Crystal & Space group & Case & Method & Result & experiment \\
\hline
Mo$_2$Se$_3$Te & No. 44 & -3% equibiaxial strain in (010) & r2SCAN+D3(BJ) & longest distance from Se to its first shell of neighbours 2.519 Å; strain normal to the (010) plane 1.542 % & - \\
MnCoSb2As2 & Pm & at 16 GPa & DFT-PBE & longest distance from Mn to its first shell of neighbours 2.516 Å; change in volume -13.79 % & - \\
AgCo & No. 156 & - & EAM (force field) & volume 14.3 Å³/atom & - \\
zinc-blende CdSe & No. 216 & -1% equibiaxial strain in (001) & r2SCAN+rVV10 & computed band gap 0.98 eV & unstrained CdSe (zincblende, F-43m): band gap = 1.68 eV (298 K) \\